DFT results

Task: estimate the LAK on r²SCAN geometries result for a Ga atom (bonded to 6 O; to 5 O without the defect; 2.68 Å from the defect) at interstitial H (charge -1; as a hydroxyl; nearest metals Zn at 2.5 Å, Ga at 2.5 Å, Zn at 2.5 Å, Ga at 2.7 Å and Zn at 3.0 Å) in amorphous oxide with a metal composition of In:Ga:Zn = 1:3:6 (remark: such values missed their lab check; a learned potential made the glass; metals trap two of the electrons, and in HSE06 such forms are almost never as stable as charge +1; includes a lasting rearrangement of the glass).
Answer: quadrupole coupling C_Q of ⁷¹Ga -16.2 MHz

Task: estimate the rev-vdW-DF2//r²SCAN+rVV10 result for hexafluorobutadiene adsorbed on fluorinated anatase TiO2(101), with 5.2 terminal F and 5.2 bridging F per nm² (coverage 0.86 per nm², intact) (remark: not checked against measurements; the gap nearly closes, so it's sensitive to the cell and method).
Answer: adsorption energy (negative if bound) -0.31 eV